Simulation summary

We ran r2SCAN meta-GGA on yttrium gold silicide (YAuSi) [Immm, #71] and found that its resistivity times mean free path along worst axis is 39.6 ×10⁻¹⁶ Ω m².

We ran HSE06 hybrid DFT on AgGaTe3 [C2/c] and found that its calculated least direct gap is 0.48 eV, its calculated band gap with spin-orbit coupling is 0.39 eV and its calculated least direct gap with spin-orbit coupling is 0.48 eV.

We ran r2SCAN+rVV10 on Tl2ReCl4F2 [C2/m, #12] and found that its electron density of states mass is 7.0 m_e, its effective density of conduction states at 300 K is 4.6e+20 per cm³, its distance to the next conduction band of its spin is 0.62 eV, its hole mass is 6.5 m_e, its hole density of states mass is 7.6 m_e and its effective density of valence states at 300 K is 5.2e+20 per cm³.

When strontium magnesium copper silicide (SrMgCuSi2) [I-4m2, #119] is calculated with r2SCAN meta-GGA, the elastic constant (C11) is 125 GPa, the elastic constant (C12) is 41.3 GPa, the elastic constant (C13) is 37.2 GPa, the elastic constant (C33) is 144 GPa, the elastic constant (C44) is 59.2 GPa and the elastic constant (C66) is 47.5 GPa.

When strontium platinum gold germanide (Sr2Pt4AuGe3) [P-4m2, #115] is calculated with r2SCAN meta-GGA, the states at the Fermi level per eV per atom of its element (Sr 4d) is 0.35, the states at the Fermi level per eV per atom of its element (Pt 5d) is 0.34, the states at the Fermi level per eV per atom of its element (Au 5d) is 0.14, the states at the Fermi level per eV per atom of its element (Ge 4s) is 0.057 and the states at the Fermi level per eV per atom of its element (Ge 4p) is 0.51.

When iron zinc germanide (FeZnGe) [Pmmm, #47] is calculated with r2SCAN meta-GGA, the field gradient Vzz (Ge) is -17.3 ×10²¹ V/m², the field gradient's asymmetry (Ge) is 0.67, the quadrupole coupling size (Ge) is 82.0 MHz and the highest NQR line (Ge) is 13.2 MHz.

When zinc nickel rhodium oxide (ZnNiRhO4) [Imma, #74] is calculated with r2SCAN+U, the site moments (Ni) is 1.56 μB and the site moments (Rh) is -0.40 μB.

When Ca(N3)2·2H2O [P2_1/c, #14] is calculated with r2SCAN+rVV10, the shear modulus is 20.5 GPa, the Young's modulus is 53.4 GPa, the Poisson ratio is 0.30, the density is 2.08 g/cm³, the hydrostatic bulk modulus is 40.9 GPa and the universal anisotropy index is 1.2.

When intermetallic YbAgSn [P-6m2, #187] is calculated with r2SCAN meta-GGA, the mean Bader basin volume (Yb) is 17.4 Å³, the mean Bader basin volume (Ag) is 24.6 Å³ and the mean Bader basin volume (Sn) is 29.3 Å³.

We ran r2SCAN+U on Ce4O3Cl4 [Pmm2, #25] and found that its volume is 21 Å³ per atom.

When intermetallic Y3Cu2Au4 [C2/m, #12] is calculated with r2SCAN meta-GGA, the colour CIELAB (L*) is 84, the colour CIELAB (a*) is -3, the colour CIELAB (b*) is 25 and the colour CIELAB (C*) is 25.

We ran r2SCAN meta-GGA on intermetallic Ni4RuPt3 [C2/m, #12] and found that its states at Fermi level with spin-orbit coupling is 1.19 per eV per atom and its cohesive energy with spin-orbit coupling is 5.01 eV/atom.